Q: What does revPBE+D3(BJ) give for tetragonal Rb2ClI in P4/mmm?
A: The formation enthalpy is -2.1 eV atom⁻¹.

Task: estimate the MACE-MPA-0+D3(BJ) (machine-learned potential) result for orthorhombic SnS2 in Pbcn.
Answer: formation enthalpy -0.4 eV atom⁻¹
Experiment gives SnS2 (hexagonal, P-3m1) a formation enthalpy of -153.6 kJ/mol (298.15 K).